Simulation summary

Formula, Symmetry, Case, Theory, Remark, Seebeck coefficient at room temperature and a carrier concentration of 1e+18 cm⁻³ [μV/K], Seebeck coefficient at room temperature and a carrier concentration of 1e+19 cm⁻³ [μV/K], Seebeck coefficient at room temperature and a carrier concentration of 1e+20 cm⁻³ [μV/K], Seebeck coefficient at room temperature and a carrier concentration of 1e+21 cm⁻³ [μV/K]
Rb3Co(CN)6, P2_1/c, holes, r2SCAN + spin-orbit coupling, "The holes are so heavy that they may hop rather than move in bands, which the calculation assumes", 749, 551, 352, 152
tetragonal AgInS2, -, holes, r2SCAN + spin-orbit coupling, "The undoped crystal's own electrons and holes change the coefficient by 10 μV/K or more up to 10¹⁸ per cm³ at 900 K, and the second set's often at heavier doping and lower temperature too. Those values hang on the gap, and on giving electrons and holes the same relaxation time. r2SCAN usually makes a gap too narrow. HSE06 gives these bands a gap of 1.48 eV", 498, 308, 160, 70